NaCuC2 (P4/mmm, No. 123) by DFT-r2SCAN (remark: doubtful) -> average high-frequency dielectric constant 4.547, static refractive index n(0) averaged over directions 2.132